Calculated properties

r2SCAN+rVV10, without spin-orbit coupling, averaged at 300 K, over all directions gives Mg2ZnBeTe4 (Pc) an avg. m_h* of 1.05 m₀.
r2SCAN+rVV10, averaged at 300 K predicts that Ag3InF6 (#146) has an avg. m_h* of 8.41 m₀.
r2SCAN, averaged at 300 K, over all directions gives SrCa4O5 (#87) an avg. m_h* of 1.33 m₀.
r2SCAN+rVV10, averaged at 300 K predicts that Zn2GeO4 (R-3) has an avg. m_h* of 5.68 m₀.
r2SCAN+rVV10, without spin-orbit coupling, averaged at 300 K, over all directions predicts that ZnBe3Se4 (#31) has an avg. m_h* of 0.77 m₀.
r2SCAN, averaged at 300 K, over all directions gives SrC2-I an avg. m_h* of 3.08 m₀.
r2SCAN, without spin-orbit coupling, averaged at 300 K predicts that Mg3Be8Al6GeSiN16 (#156) has an avg. m_h* of 1.91 m₀.
r2SCAN+rVV10, averaged at 300 K gives SiBAsO6 (P21) an avg. m_h* of 23.32 m₀.
r2SCAN+rVV10, averaged at 300 K gives Ge(SeO4)2 (#147) an avg. m_h* of 5.32 m₀.
r2SCAN, averaged at 300 K, over all directions gives α-quartz SiO2 (#152) an avg. m_h* of 4.83 m₀.
r2SCAN+rVV10, averaged at 300 K predicts that AlAsO4 (#14) has an avg. m_h* of 1.42 m₀.
r2SCAN+rVV10, without spin-orbit coupling, averaged at 300 K, over all directions predicts that AsS3 (#167) has an avg. m_h* of 1.21 m₀.